First-principles data

MACE-MPA-0 (machine-learned potential) predicts that the Au_Mg defect in tetragonal MgCdS₂ in P4̄m2 (on 1 of 8 sublattice sites) has a substitutional energy of 3.45 eV.

r2SCAN gives the P_V defect in palmierite-type Sr₃V₂O₈ (on 1 of 8 sublattice sites) a substitutional energy of -0.16 eV.

optB86b-vdW gives the Zn_Pt defect in cubic Hf₂MoPt in Fm3̄m (on 1 of 8 sublattice sites) (remark: doubtful: it includes the strain energy of another functional's geometry) a substitutional energy of 1.96 eV.

r2SCAN gives Cd substituting for In in HfPdAgIn in F-43m (1 in 8) (remark: doubtful) a substitutional energy of 0.38 eV.

r²SCAN+D3(BJ)-ATM predicts that the Sb_Ti defect (site 1 of 2) in monoclinic Cu₂Ti₃O₈ in C2/m (on 1 of 6 sublattice sites) (remark: not the ground state) has a substitutional energy of 5.51 eV.

LDA gives the N_C defect in cubic V₃Al₂C in P4₁32 (on 1 of 4 sublattice sites) (remark: doubtful: it includes the strain energy of another functional's geometry) a substitutional energy of -2.61 eV.

r2SCAN predicts that Ge substituting for Pt in fluorite-type PtSn2 in Fm-3m (1 in 8) (remark: doubtful) has a substitutional energy of 2.88 eV.

revTPSS predicts that Y substituting for Cr (12-fold site) in Cr in Pm-3n (1 in 32) (remark: doubtful: it includes the strain energy of another functional's geometry) has a substitutional energy of 4.52 eV.

rVV10 predicts that Co substituting for Ni in NiAl7 in Fm-3m (1 in 4) has a substitutional energy of 0.23 eV.

r²SCAN+rVV10 predicts that the W_Al defect (next to 8 Al and 4 Ti) in r-TiAl₂ (on 1 of 16 sublattice sites) has a substitutional energy of 1.08 eV.

r2SCAN gives the Pt_Rh defect (site 2 of 2) in monoclinic NbRh in P2/m (on 1 of 12 sublattice sites) a substitutional energy of -0.60 eV.

r2SCAN gives In substituting for Mg (site 1 of 3) in Mg5ZnGa6 in Immm (1 in 15) a substitutional energy of 0.52 eV.